Simulation summary

r2SCAN+rVV10 run on MgV₂O₆ in C2/m, no. 12 finished: magnetic moment per atom = 0.00 μ_B/atom